Ga7AlAs8 (space group F-43m, No. 216), Ba incorporated on the Al sublattice, an ordered alloy / r2SCAN / dNN(Ba–As) at q = +1: 2.88 angstrom / off-center displacement of Ba (charge state +1): 1.11 angstrom / dNN(Ba–As) at q = 0: 2.90 angstrom / off-center displacement of Ba (charge state 0): 0.99 angstrom / dNN(Ba–As) at q = -1: 2.93 angstrom / off-center displacement of Ba (charge state -1): 0.97 angstrom